Computed values

DFT (PBEsol) predicts that Al (Fm-3m, No. 225) (pulled along [111] under a steady isostatic pressure of 8 GPa, otherwise free to deform, stress and strain zeroed after pressurization) (remark: past the first instability in r2SCAN) has a true axial stress σt under 20% tensile strain of 17.1 GPa, a true axial stress σt under 22.5% tensile strain of 17.9 GPa, a true axial stress σt under 25% tensile strain of 18.6 GPa, a true axial stress σt under 27.5% tensile strain of 19.1 GPa, a true axial stress σt under 30% tensile strain of 19.4 GPa and a true axial stress σt under 32.5% tensile strain of 19.6 GPa.
B2GP-PLYP-D3(BJ)//ωB97X-D3(BJ) predicts that gaseous AsCl2(NEtMe) (name: dichloro(ethylmethylamino)arsine) (remark: not checked against measurements; the ion is at best metastable) has an adiabatic ionisation potential (AIP) of 8.32 eV.